Compound & System & Theory & Remark & Initial-state Zn 1s binding-energy shift (relative to its element's mean in the defect-free film) [eV] & Initial-state Zn 1s binding-energy shift (relative to the same atom without the defect) [eV] \\
\hline
amorphous In-Zn mixed oxide with a molar In-to-Zn ratio of 1:5 & Zn atom (bonded to 3 O; to 4 O without the defect; 3.09 Å from the defect) at interstitial H (charge -1; as H on metal; nearest metals Zn at 1.6 Å, Zn at 1.9 Å, Zn at 2.1 Å, Zn at 3.0 Å and Zn at 3.1 Å) & r2SCAN & not checked against measurements; a learned potential made the glass; usually not the lowest form at this charge; without the cell's charged background, about 0.2 eV higher per unit of positive charge; with the core hole its sign may differ & 0.68 & 0.64 \\